Calculated properties

DFT (r2SCAN) gives a dinickel germanide/silicon(001) Schottky contact a specific interface energy γ<sub>i</sub> of 0.499 J m⁻².
DFT (r2SCAN) gives a calcium/aluminum phosphide (110) Schottky contact a specific interface energy γ<sub>i</sub> of -1.96 J m⁻².